Computed values

| Compound | Symmetry | Case | Functional | Result |
|---|---|---|---|---|
| In1 Sb1 Sn2 Te5 | #36 | 2D sheet, 2-layer | rVV10 | electron effective mass m* 0.21 m0 |
| Ge1 Ti5 | #12 | - | GGA-PBEsol | near-Fermi-level density of states (DOS, window half-width ≈ 0.4 eV) 1.276 states/eV per atom |